compound; system; functional; remark; result
bilayer GaS (parallel orientation) at sliding coordinate 0.5 (0 = AbbA BccB, 1 = AbbA CaaC); at +2% biaxial strain, sites lettered from the bottom, anions in capitals; r²SCAN+rVV10; not checked against measurements; "energy relative to AbbA BccB stacking 14.95 meV per unit cell; interlayer spacing between the facing atomic planes 3.281 Å"
bilayer of GaSe-type In2SeTe (Te-In-In-Se from the bottom) on GaSe-type In2SeTe (Se-In-In-Te from the bottom) midway between AbbA BccB and AbbA CaaC stacking; sites lettered from the bottom, anions in capitals; r²SCAN+rVV10; not checked against measurements; "energy relative to AbbA BccB stacking 18.95 meV per unit cell; interlayer spacing between the facing atomic planes 3.574 Å"
a bilayer of GaSe-type GaInS2 (S-Ga-In-S from the bottom) in AbbA AbbA stacking; sites lettered from the bottom, anions in capitals; rev-vdW-DF2; not checked against measurements; "energy relative to AbbA BccB stacking 74.21 meV per unit cell; interlayer spacing between the facing atomic planes 3.698 Å; electrostatic potential step (vacuum above minus below) -611.5 mV"
bilayer of GaSe-type Ga2SSe (S-Ga-Ga-Se from the bottom) on GaS with its upper layer shifted 5/12 of the cell's long diagonal from AbbA AbbA stacking; sites lettered from the bottom, anions in capitals, strained to a common lattice, AbbA BccB is at 1/3; r²SCAN+rVV10; not checked against measurements; "energy relative to AbbA BccB stacking 8.07 meV per unit cell; interlayer spacing between the facing atomic planes 3.242 Å; electrostatic potential step (vacuum above minus below) 209.9 mV"
bilayer GaSe (parallel orientation) at sliding coordinate 0.5 (0 = AbbA BccB, 1 = AbbA CaaC); at -2% biaxial strain, sites lettered from the bottom, anions in capitals; HSE06-D3(BJ) on r²SCAN+rVV10 geometries; "not checked against measurements; sensitive to the layer spacing, which this method didn't relax"; energy relative to AbbA BccB stacking 19.22 meV per unit cell